DFT results

low-density a-InGaZnO4 model with ρ = 5.24 g·cm⁻³, 24 Zn atoms, non-defective cell, melt-quench realization 4 / r²SCAN (remark: such values missed their lab check; a learned potential made the glass) / all-site mean magnitude of C_Q (eQV_zz/h) for ⁶⁷Zn: 24.7 MHz / mean absolute value of C_Q (e²qQ/h) for ⁶⁷Zn in the 21 ZnO4 polyhedra: 21.9 MHz